monoclinic FrCuAs (space group #12), (110) surface, 11.9 Å thick film by HSE06 hybrid DFT (remark: doubtful: it includes the strain energy of another functional's geometry) -> surface energy 0.51 J/m2
BaPd5Ga2 (space group Immm), (010) surface, 10.6 Å film by WC (remark: doubtful: it includes the strain energy of another functional's geometry) -> surface energy 1.30 J/m2
trigonal Pb6Se5Te (space group #164), (10-10) surface, 3.8 Å thick film by r2SCAN meta-GGA -> surface energy 0.44 J/m2
La6IrSn2 (space group P-62m), (10-10) surface, 22.0 Å film by HSE06 hybrid DFT (remark: doubtful: it includes the strain energy of another functional's geometry) -> surface energy 0.73 J/m2
PtPd3 (space group P-6m2), (11-20) surface, 6.8 Å film by HSE06 hybrid DFT (remark: doubtful: it includes the strain energy of another functional's geometry) -> surface energy 1.59 J/m2
tetragonal YPd2Sn2 (space group #129), (100) surface, 8.8 Å thick film by rev-vdW-DF2 (remark: doubtful: it includes the strain energy of another functional's geometry) -> surface energy 0.93 J/m2
tetragonal Ca4Mg (space group #114), (001) surface, 15.4 Å thick film by DFT-LDA (remark: doubtful: it includes the strain energy of another functional's geometry) -> surface energy 0.63 J/m2
cubic ZrAuIn (space group #216), (110) surface, 20.4 Å thick film by optB88-vdW (remark: doubtful: it includes the strain energy of another functional's geometry) -> surface energy 1.80 J/m2
Sc4GeO8 (space group C2/m), (100) surface, 5.0 Å film by DFT-LDA (remark: doubtful: it includes the strain energy of another functional's geometry) -> surface energy 1.22 J/m2
V3Zn2N (space group P4132), (001) surface, 9.7 Å film by AM05 (remark: doubtful: it includes the strain energy of another functional's geometry) -> surface energy 3.37 J/m2
monoclinic Mg3Rh2Zn4 (space group #12), (100) surface, 8.3 Å thick film by HSE12s (remark: doubtful: it includes the strain energy of another functional's geometry) -> surface energy 1.42 J/m2
RuSn (space group Pm-3m), (110) surface, 18.1 Å film by optB88-vdW (remark: doubtful: it includes the strain energy of another functional's geometry) -> surface energy 0.85 J/m2
orthorhombic MnCo2 (space group #63), (001) surface, 3.9 Å thick film by MEAM (force field) -> surface energy 1.69 J/m2
monoclinic BaCuSbSe3 (space group #11), (010) surface, 6.2 Å thick film by r2SCAN meta-GGA -> surface energy 0.45 J/m2
Na2Li2IrO4 (space group C2/m), (001) surface, 6.0 Å film by MACE-MPA-0 (machine-learned potential) -> surface energy 0.36 J/m2
tetragonal Li2ZnSiS4 (space group #82), (100) surface, 8.3 Å thick film by r2SCAN+D4 -> surface energy 0.73 J/m2